Within r2SCAN meta-GGA, Ca2In8Pd (space group No. 123) is found to have a mean density of states in a window of roughly ±0.4 eV centred on EF of 0.416 states/eV per atom, a polycrystalline shear modulus in the Voigt-Reuss-Hill approximation of 24.58 GPa, a VRH-averaged elastic modulus E of 63.51 GPa, a second-order elastic constant C11 of 80.29 GPa, a second-order elastic constant C12 of 32.86 GPa and a second-order elastic constant C13 of 37.83 GPa.

Cu4Mg2SiGeSe4S4 (space group Amm2) was studied in HSE06 hybrid DFT, where its computed energy gap equals 1.91 eV.

Within r²SCAN+SOC, AuRh3Y2 (space group No. 166) is found to have a mean density of states in a window of roughly ±0.4 eV centred on EF of 0.734 states/eV per atom.

Ni substituting for In in InN (space group F-43m) (3.7% Ni) was studied in BEEF-vdW (remark: doubtful: the moment doesn't fit the electron count, so bands are partly filled on this k-mesh), where its total magnetization of the cell equals 2.748 μ_B and its maximum spin magnetic moment on a single atom equals 1.553 μ_B.